Calculated properties

tetragonal Sn<sub>3</sub>TiBa<sub>4</sub>S<sub>12</sub> in I4mm, #107; DFT (r2SCAN) (remark: doubtful: the cell and its end members may not have kept one structure); excess enthalpy over a mechanical mixture of P4mm BaTiS<sub>3</sub> and P4mm BaSnS<sub>3</sub> 23.42 meV per atom
tetragonal SnTiBa<sub>2</sub>S<sub>6</sub> in P4mm, #99; SevenNet-l3i5 (machine-learned potential) (remark: doubtful: the cell and its end members may not have kept one structure); excess enthalpy over a mechanical mixture of P4mm BaTiS<sub>3</sub> and P4mm BaSnS<sub>3</sub> 34.41 meV per atom